First-principles data

Eliashberg theory (on r2SCAN's linear response, with PBEsol's spin-orbit correction) run on Ra2Pd2Au (Cmce), spin-orbit: if heavy finished: superconducting temperature by isotropic Eliashberg theory in r2SCAN, with any correction for spin-orbit coupling = 0.4 K, superconducting temperature by anisotropic Eliashberg theory in r2SCAN, with any correction for spin-orbit coupling = 0.5 K, electron-phonon coupling λ in r2SCAN, with any correction for spin-orbit coupling = 0.49, logarithmic mean energy of the phonons that couple in r2SCAN, with any correction for spin-orbit coupling = 5.7 meV, Sommerfeld coefficient γ in r2SCAN, with any correction for spin-orbit coupling = 10.23 mJ/(mol K²), London penetration depth without defects in r2SCAN, with any correction for spin-orbit coupling = 83 nm
isotropic Eliashberg theory in r2SCAN run on Pd4Cu3H3 (I4mm), spin-orbit: if heavy finished: superconducting temperature by isotropic Eliashberg theory in r2SCAN, with any correction for spin-orbit coupling = 0.0 K
isotropic Eliashberg theory in r2SCAN run on MgNbB4 (Pmma) finished: superconducting temperature by isotropic Eliashberg theory in r2SCAN, with any correction for spin-orbit coupling = 0.0 K
isotropic Eliashberg theory in r2SCAN run on TiVTc4 (P4/mmm), spin-orbit: if heavy finished: superconducting temperature by isotropic Eliashberg theory in r2SCAN, with any correction for spin-orbit coupling = 1.9 K